Computed values

amorphous SiO$_2$ with 4.1 OH per 100 Å² of surface, reaction RuCpEt(CO)2 → Ru(C5H5)Et(CO)* + CO (RuCpEt(CO)2 = dicarbonyl(cyclopentadienyl)(ethyl)ruthenium) at a full inhibitor layer of bis(dimethylamino)dimethylsilane (bound by SiMe2(NMe2)2 + H* → SiC4H12N* + C2H7N; 2.1 per nm²), 1.45 nm² cell
functional: r²SCAN+rVV10
remark: not checked against measurements; one patch of a glass that a learned potential made; the slab has a lower form
reaction energy from the separated reactants to the adsorbed products: 1.93 eV
overall reaction energy, separated reactants to separated products: 2.08 eV